Q: What does RPBE//PBE0-D3(BJ) give for the gas-phase reaction AlH2I → AlHI + H (remark: not checked against measurements)?
A: The reaction enthalpy at 298 K is 312.7 kJ/mol.

Q: What does r2SCAN+rVV10 give for Mg-substituted polar orthorhombic HfO2 with Mg on 6.25% of cation sites and 3.12% of the O sites vacant to compensate it (fully relaxed Hf30Mg2O62 supercell, one special quasi-random structure) (remark: not checked against measurements)?
A: The Hill bulk modulus is 218 GPa and the Hill shear modulus is 105 GPa.